[r²SCAN+rVV10] amorphous HfO2 with 6.7 OH per nm², carrying the product of Ru(tmm)(CO)3 → Ru(tmm)(CO)2* + CO, H2 adsorbed, in-plane cell area 1.19 nm² (remark: one patch of a glass that a learned potential made): change in the cell's dipole moment on adsorption (positive if its positive end points outward) = 0.01 e Å, zero-point correction to the adsorption energy = 0.06 eV
[r²SCAN+rVV10] methylated amorphous SiO2 as a model for SiOCH, with 2.8 Si–CH3 nm⁻² and 1.4 OH nm⁻², acetic acid adsorbed, in-plane cell area 1.45 nm² (remark: a lower, reacted state exists; one patch of a glass that a learned potential made; the slab may have a lower form): change in the cell's dipole moment on adsorption (positive if its positive end points outward) = 0.00 e Å, zero-point correction to the adsorption energy = 0.05 eV, harmonic entropy of adsorption (250 °C, 1 bar) = -169 J/(mol K)
[r²SCAN+rVV10] amorphous Si3N4 bearing 4.3 fluorine atoms and 4.3 NH groups per square nanometer, HfCl4 adsorbed, in-plane cell area 1.16 nm² (remark: one patch of a glass that a learned potential made; the slab has a lower form): change in the cell's dipole moment on adsorption (positive if its positive end points outward) = -0.77 e Å, zero-point correction to the adsorption energy = 0.03 eV, harmonic entropy of adsorption (250 °C, 1 bar) = -171 J/(mol K)
[r²SCAN+rVV10] a-Al2O3 slab with 7.2 surface OH per nm², bis(cyclopentadienyl)ruthenium adsorbed, in-plane cell area 1.11 nm² (remark: one patch of a glass that a learned potential made; the slab has a lower form): change in the cell's dipole moment on adsorption (positive if its positive end points outward) = 0.12 e Å, zero-point correction to the adsorption energy = 0.03 eV, harmonic entropy of adsorption (250 °C, 1 bar) = -161 J/(mol K)
[r²SCAN+rVV10] clean Mo(110), tetrakis(ethylmethylamido)hafnium adsorbed, in-plane cell area 1.12 nm² (remark: crowded by its periodic images): change in the cell's dipole moment on adsorption (positive if its positive end points outward) = 1.11 e Å, change in work function on adsorption = -1.83 eV, zero-point correction to the adsorption energy = -0.02 eV, harmonic entropy of adsorption (250 °C, 1 bar) = -291 J/(mol K)
[r²SCAN+rVV10] clean W(110), dichlorodimethylsilane adsorbed, in-plane cell area 1.13 nm²: change in the cell's dipole moment on adsorption (positive if its positive end points outward) = 0.94 e Å, change in work function on adsorption = -1.51 eV, zero-point correction to the adsorption energy = 0.00 eV, harmonic entropy of adsorption (250 °C, 1 bar) = -157 J/(mol K)
[r²SCAN+rVV10] Si(100)-(2×1), with one H on each dimer atom, trichloro(cyclopentadienyl)hafnium adsorbed, 1.18 nm² cell: change in the cell's dipole moment on adsorption (positive if its positive end points outward) = 0.09 e Å, zero-point correction to the adsorption energy = 0.01 eV, harmonic entropy of adsorption (250 °C, 1 bar) = -184 J/(mol K)